Calculated properties

formula & system & functional & remark & result \\
\hline
bilayer of MoSiGeN4 (N-Ge-N-Mo-N-Si-N from the bottom) on MoSi2N4 midway between AbBcBbA BaAcAaB and AbBcBbA CbBaBbC stacking & sites lettered from the bottom, anions in capitals, strained to a common lattice & HSE06-D3(BJ) on r²SCAN+rVV10 geometries & not checked against measurements; sensitive to the layer spacing, which this method didn't relax & energy above the AbBcBbA BaAcAaB stacking 46.10 meV per unit cell \\
bilayer of WSiGeN4 (N-Si-N-W-N-Ge-N from the bottom) on MoSi2N4 midway between AbBcBbA BaAcAaB and AbBcBbA CbBaBbC stacking & sites lettered from the bottom, anions in capitals, strained to a common lattice & r²SCAN+rVV10 & not checked against measurements & energy above the AbBcBbA BaAcAaB stacking 36.88 meV per unit cell; vertical distance between the nearest atomic planes of adjacent layers 3.088 angstrom; electrostatic potential offset between vacuum plateaus (top minus bottom) -558.3 mV \\
bilayer of WSiGeN4 (N-Ge-N-W-N-Si-N from the bottom) on WSi2N4 midway between AbBcBbA BaAcAaB and AbBcBbA CbBaBbC stacking & sites lettered from the bottom, anions in capitals, strained to a common lattice & rev-vdW-DF2 & not checked against measurements & energy above the AbBcBbA BaAcAaB stacking 30.13 meV per unit cell; vertical distance between the nearest atomic planes of adjacent layers 3.041 angstrom; electrostatic potential offset between vacuum plateaus (top minus bottom) 552.4 mV \\